Calculated properties

With ωB97M-V on a saddle from the learned potential OrbMol-v2, we obtain for the gas-phase oxidative addition NbHCp2 + SiH4 → NbH2(SiH3)Cp2 (remark: not checked against measurements; DFT didn't confirm this saddle) a relative electronic energy of the TS of elementary step 1 of 2, triplet path, referenced to infinitely separated reactants of 103.7 kJ mol⁻¹ and a relative electronic energy of the TS of elementary step 2 of 2, triplet path, referenced to infinitely separated reactants of 123.6 kJ mol⁻¹. Calculations on the vapor-phase ligand metathesis of Al(C2H5)(CH3)2 with Zn(C2H5)2 giving Al(C2H5)2(CH3) and Zn(C2H5)(CH3) with ωB97M-V on a saddle from the learned potential OrbMol-v2 (remark: not checked against measurements; DFT didn't confirm this saddle) yield an Eel(TS) − ΣE_el(isolated reactants) for the singlet path of -58.6 kJ mol⁻¹. Calculations on the addition channel of the gas-phase WOF4 + HCOOH reaction leading to W(HCOO)(OH)F4 with PBE0-D3(BJ) on a saddle from the learned potential OrbMol-v2 (remark: not checked against measurements; DFT didn't confirm this saddle) yield an Eel(TS) − ΣE_el(isolated reactants) for the singlet path of 8.6 kJ mol⁻¹. Calculations on the vapor-phase conversion of MoCl4 into MoCl6 via Cl2 oxidative addition with PBE0-D3(BJ) on a saddle from the learned potential OrbMol-v2 (remark: not checked against measurements; DFT didn't confirm this saddle) yield an Eel(TS) − ΣE_el(isolated reactants) for the singlet path of 53.8 kJ mol⁻¹.